Computed values

[HSE06 hybrid DFT] HgMg2O3 [No. 12]: theoretical band-gap energy = 2.91 eV